Calculated properties

| Compound | Symmetry | Case | Method | Work function φ [eV] |
|---|---|---|---|---|
| ordered YMg0.5Zn1.5(10-10) | P-3m1 | - | DFT-r2SCAN | 3.60 |
| Fe4CoGe(103) | P4/mmm | - | DFT-PBEsol | 4.92 |
| V6Mo(13-41) | R-3 | - | DFT-r2SCAN | 4.08 |
| In3SbSe2(110) | I4/mmm | - | r²SCAN+rVV10 | 4.24 |
| Al5Se8 | F-43m | (100) surface | DFT-r2SCAN | 5.86 |
| Li5Ga6(021) | Cmmm | - | DFT-r2SCAN | 3.20 |
| Nb4GaC2(023) | Cmcm | - | DFT-r2SCAN | 3.73 |
| Co3Sn4 | C2/m | (001) surface | DFT-r2SCAN | 4.08 |
| HfAu(210) | Pm-3m | - | DFT-PBEsol | 4.21 |
| Sm2CdSb4(110) | P-4m2 | - | DFT-r2SCAN | 4.52 |
| Nb6MoRu(104) | I4/mmm | - | r²SCAN+rVV10 | 3.83 |
| Zr2Co3Ge4(101) | Cmce | - | DFT-r2SCAN | 4.31 |
| CaMg3Zn(10-1) | P2_1/m | - | DFT-r2SCAN | 2.68 |
| SrRh2B2(101) | Fddd | - | DFT-r2SCAN | 3.71 |
| Sc3MgRh4 | R-3m | (11-20) surface | DFT-r2SCAN | 4.06 |
| LaB2C2(112) | P4/mbm | - | DFT-PBEsol | 2.25 |
| Ta7W5(061) | Cmmm | - | DFT-r2SCAN | 4.83 |
| Gd3GaO(001) | Pnma | - | DFT-r2SCAN | 2.85 |
| Mg5Ru | C2/m | (20-1) surface | DFT-r2SCAN | 3.36 |
| Ta3Al(310) | Pm-3n | - | DFT-r2SCAN | 4.19 |
| La2IrCu(20-1) | P2_1/m | - | DFT-r2SCAN | 2.52 |
| HfTi4Bi4(210) | I4/m | - | DFT-PBEsol | 4.14 |
| D019 Ti3In | P63/mmc | (20-21) surface | DFT-r2SCAN | 4.14 |
| TcIr3 | P63/mmc | (10-11) surface | DFT-r2SCAN | 4.77 |